First-principles data

rSCAN run on Hf2TaMoS8 (space group P3m1) (remark: doubtful: it includes the strain energy of another functional's geometry) finished: energy of formation = -1.3 eV per atom
r2SCAN run on Y7Ni2TeSe (space group Imm2), +1% uniaxial strain along [001], other dimensions held (remark: doubtful: the average over energy may be far from the value at the Fermi level itself, and can even change the other way) finished: density of states within about 0.4 eV of the Fermi level = 0.833 states/eV per atom
HSE06 run on SrMnAgP (space group P4/nmm) finished: density of states within about 0.2 eV of the Fermi level = 0.274 states/eV per atom, spin polarisation near the Fermi level = -56.58 %, largest spin moment on one atom = 4.306 μB
BLYP run on Cu2CrGeSe4 (space group I-42m) finished: density of states within about 0.2 eV of the Fermi level = 0.480 states/eV per atom, spin polarisation near the Fermi level = 68.12 %, largest spin moment on one atom = 3.736 μB
optB86b-vdW run on Ca3Ga4Pb2 (space group C2/m) finished: density of states within about 0.2 eV of the Fermi level = 0.326 states/eV per atom
PBEsol run on LiYbAu2P2 (space group P-3m1) finished: elastic constant C44 = 21.60 GPa, Poisson's ratio (Hill average) = 0.331, longitudinal speed of sound in a polycrystal = 3.007 km/s, transverse speed of sound in a polycrystal = 1.512 km/s, elastic Debye temperature = 195.3 K
HSE06 run on 2H-silver aluminum oxide, +1.2% biaxial strain parallel to (11-20) finished: strain normal to the (11-20) plane = -0.567 %
r2SCAN+D3(BJ) run on TiVSn2S8 (space group P2/m) finished: energy of formation = -0.9 eV per atom
r2SCAN run on Y6ScInN8 (space group P2/m) finished: median energy of the optical transitions = 5.276 eV
PET-OMat-S+D3(BJ) (machine-learned potential) run on ScSb3Se4Te2 (space group Cm) finished: volume = 28 Å³ per atom
PET-MAD-S 1.6 (machine-learned potential) run on GaAl2B2P5 (space group R3m) finished: shear modulus (Hill average) = 68.63 GPa, Young's modulus (Hill average) = 168.6 GPa, elastic constant C11 = 193.4 GPa, elastic constant C12 = 52.67 GPa, elastic constant C13 = 48.58 GPa, elastic constant C33 = 250.8 GPa
PBEsol+SOC run on Co5Al (space group P4/mmm) finished: calculated band gap = 0.0 eV
LAK run on TaRuNi4 (space group F-43m) finished: net moment = 0.4 μB per atom
HSE06 run on PbCd2STe2 (space group Imm2), +1% biaxial strain parallel to (001) finished: lattice constant a = 4.534 Å, lattice constant b = 4.811 Å, lattice constant c = 19.54 Å, density = 5.605 g/cm³, mean distance to the nearest neighbour = 2.766 Å, shortest distance from Te to its first shell of neighbours = 2.823 Å
r2SCAN run on MgHfCo2 (space group Fm-3m) finished: elastic constant C44 = 93.03 GPa, Poisson's ratio (Hill average) = 0.249, longitudinal speed of sound in a polycrystal = 5.391 km/s, transverse speed of sound in a polycrystal = 3.118 km/s, elastic Debye temperature = 427.6 K
MS0 run on hexagonal diamond silicon, shear strain of +2.25% between the [0001] and [1-100] directions (remark: doubtful) finished: mean electron mass = 0.29 electron masses [measured: unstrained Si (phase not stated): electron mass 0.19 m_e (smallest effective mass)]
Stillinger-Weber (force field) run on Zn3STe2 (space group P3m1), +1% axial strain along [1-100] at fixed cross-section finished: energy relative to the unstrained cell = 1.106 meV/atom, uniaxial stress, positive in tension = 1.353 GPa
LDA run on VNO2F6 (space group Cmmm), at 2 GPa finished: volume = 10 Å³ per atom
EAM (force field) run on mu-Mo6Co7, +2.4% axial strain along [0001] at fixed cross-section finished: energy relative to the unstrained cell = 5.824 meV/atom, uniaxial stress, positive in tension = 5.555 GPa
r2SCAN+rVV10 run on CoAsO4 (space group Pnc2) (remark: doubtful: two programs disagree under rev-vdW-DF2) finished: mean distance to the nearest neighbour = 1.822 Å
PBEsol run on KRb3Li4Te4 (space group P-1) (remark: doubtful) finished: hole mass (harmonic mean over directions) = 0.759 m_e
TASK run on Ca2SOCl2 (space group C2) finished: mean electron mass = 0.77 electron masses
rev-vdW-DF2 run on WVSSe3 (space group P3m1) finished: energy of formation = -0.6 eV per atom
MS2 run on Cd2HgS3 (space group Imm2) (remark: doubtful: it includes the strain energy of another functional's geometry) finished: energy of formation = -0.5 eV per atom